compound	case	functional	remark	highest thermodynamically stable charge state [e]	lowest value of q among the stable charge states [e]
sinoite (Si2ON2)	fluorine in an interstitial position (F_i)	DD-RSH-CAM	a lower state may be missing; a further charge may be stable; this method missed its lab check	1	-1
4H-SiC	silver-on-silicon substitution (Ag_Si), at the 2b Wyckoff position with 4 C nearest neighbours, average distance 1.89 Å	hybrid DFT (HSE06)	-	1	-3